Calculated properties

| Crystal | Space group | Theory | Remark | Electron effective mass [m_e] |
|---|---|---|---|---|
| K3O4Sr2Tl | Cm | HLE16 | doubtful | 1.62 |
| CrSe4Te2W2 | P3m1 | DFT (LDA) | not the ground state; doubtful | 1.65 |